First-principles data

Crystal, Space group, Case, Functional, Remark, Result, lab value
Ba4 Cu1 N3, C2/m, -, DFT (r2SCAN), -, "maximum local magnetic moment 0.24 μ_B; saturation magnetization 0.00 T; magnitude of the spin polarization at the Fermi level 0.00 %; lowest energy among non-FM spin configurations, referenced to FM -28 meV per magnetic atom", -
Os1 Pa1 Pt3 Sb4 Sc3, R3m, -, DFT (r2SCAN), -, bulk modulus B 125 GPa, -
Bi1 K1 Te1, P-3m1, -, optB86b-vdW, -, E_f -0.47 eV atom⁻¹, -
FeScGaAlN4, Pc, -, DFT (r2SCAN), -, E_f -1.00 eV atom⁻¹, -
Co5Ni, P-62m, -, DFT (r2SCAN), -, E_AFM − EFM at the same geometry 173.6 meV per magnetic atom; change in E_AFM − EFM per 1% volume expansion -1.18 meV per magnetic atom; ferromagnetic moment size normalised to that in the antiparallel configuration 1.03, -
RuIrO3(TeO3), P21, -, r2SCAN+rVV10, -, E_f -0.99 eV atom⁻¹, -
Be1 Ga1 N5 Sc2 Zr1, P3m1, -, DFT (r2SCAN), -, modulus of elasticity in shear 99 GPa; E 255 GPa, -
In1 O5 Rh1 Ti1, R3m, -, DFT (r2SCAN), the magnetic order is undecided, maximum local magnetic moment 0.12 μ_B; saturation magnetization 0.03 T; magnitude of the spin polarization at the Fermi level 62 %, -
NaFeGeO4, Pnma, -, DFT (r2SCAN), -, crystal density 5.06 g/cc; E_hull (compound itself excluded from the hull) 46 meV per atom; cohesive energy per atom 4.79 eV atom⁻¹, -
Ca1 Cl1 O3 Sc1 Sr1, P4/nmm, -, r2SCAN+rVV10, -, computed Eg^dir 4.73 eV, -
Al1 O5 Sc1 Ti1, P4/nmm, -, DFT (r2SCAN), -, crystal density 3.48 g/cc; E_hull (compound itself excluded from the hull) 263 meV per atom; cohesive energy per atom 6.54 eV atom⁻¹, -
Ag1 Al1 Cd2 S4, Cmmm, -, r2SCAN+rVV10, -, E_f -0.75 eV atom⁻¹, -
Co1 O6 Sr3 Zn1, R-3c, -, r2SCAN+U, -, E_f -2.34 eV atom⁻¹, -
Ba2GaO3, P21, -, DFT (r2SCAN), -, E_f -2.52 eV atom⁻¹, -
TaMn2GeC2, P63/mmc, -, DFT (r2SCAN), -, "maximum local magnetic moment 2.70 μ_B; saturation magnetization 0.00 T; magnitude of the spin polarization at the Fermi level 0.00 %; lowest energy among non-FM spin configurations, referenced to FM -23 meV per magnetic atom", -
Mo1 Ti2, I4/mmm, "double counting: fixed, bands: r2scan, kelvin: 600", "r2SCAN+DMFT at 600 K with a fixed double counting, paramagnetic", -, "Eg (DMFT, paramagnetic) 0.0 eV; correlation-induced mass enhancement calculated with DMFT 1.15; largest PM-state long-lived site magnetic moment along one axis calculated with DMFT 0.16 μ_B; maximum root-mean-square z component of the instantaneous local moment in DMFT 1.71 μ_B", -
Ni4 Pd6 Te1, P4/mmm, -, DFT (r2SCAN), the magnetic order is undecided, "maximum local magnetic moment 1.00 μ_B; saturation magnetization 0.31 T; magnitude of the spin polarization at the Fermi level 66 %; lowest energy among non-FM spin configurations, referenced to FM 0.2 meV per magnetic atom", -
NiScSe, P3, -, r2SCAN+rVV10, -, E_f -1.21 eV atom⁻¹, -
Sr2BiFeO6, P21/c, "gap: HSE06, wavelength: 589, thickness: 500", "r2SCAN+U with independent particles and HSE06's gap, where absorption reaches 1 per μm", 0.52 eV above the gap, threshold energy hν for an absorption coefficient of 1 per micron 2.46 eV, -
I4 N4 O2 Zr5, Pmm2, -, hybrid DFT (HSE06), -, computed band-gap energy 2.28 eV, -
Cu3 O4 V1 (110), I-42m, -, DFT (r2SCAN), perhaps lowered by a distortion, surface energy per unit area 0.46 J m⁻², -
MnRhO2(SeO3), Pmma, -, r2SCAN+U+rVV10, -, net magnetization 0.40 μB/atom, -
Be2AsP3, Imm2, -, DFT (r2SCAN), -, V/N 16.4 Å^3/atom, -
FeOCl, Pca21, -, r2SCAN+U, -, crystal density 2.78 g/cc; E_hull (compound itself excluded from the hull) 83 meV per atom, "FeOCl (Pmmn): density 3.606 g/cm³ (single crystal, X-ray density)"
Ga1 Ir1 Mn4 (211), P2₁/m, -, DFT (r2SCAN), -, work function 4.51 eV, -
Pt8CrO4(SO4)7, P-4, start: HSE06, derived from G0W0 from HSE06, -, ΔEg (G₀W₀ − HSE06) 0.76 eV, -
O5 Sc2 Se1, P2₁/c, -, r2SCAN+rVV10, -, net magnetization 0.00 μB/atom, -
B1 La2 N3 Zn2, Pmma, -, DFT (r2SCAN), -, E_f -0.95 eV atom⁻¹, -
N3 O9 Rh1, R-3c, -, hybrid DFT (HSE06), -, computed band-gap energy 3.68 eV, -
Fe1 Ga2 In2 N1 O7 Zn1, P3m1, -, r2SCAN+U, -, modulus of elasticity in shear 72 GPa; E 190 GPa, -
In2 Si1, Cmcm, -, DFT (r2SCAN), -, V/N 27.2 Å^3/atom, -
Al2 F8 O2, I4₁, -, r2SCAN+rVV10, -, net magnetization 0.00 μB/atom, -